## adsorbate-free In₂O₃(111) in the bixbyite structure, F atom (in F5W; bonded to W, and to In of the surface; one of 2 alike) of reacted WF6 (split into F5W (on In and O) and F (on In)), adsorption density 0.56 nm⁻²
HSE06 ΔSCF on r2SCAN+rVV10 geometries results
remark: not checked against measurements; other products may be lower
F 1s BE shift (reference: F attached to W in WF₆ vapor): -2.21 eV